DFT results

## InMo3Te3 (P63/m, No. 176)
r2SCAN results
enthalpy of formation: -0.30 eV/atom

## CaPdGe3 (I4mm, No. 107)
PBEsol results
enthalpy of formation: -0.56 eV/atom

## BiO2 (P42/mnm)
r2SCAN results
enthalpy of formation: -1.00 eV/atom

## Li2LuPd2 (I4/mmm, No. 139)
r2SCAN results
calculated E_gap: 0.00 eV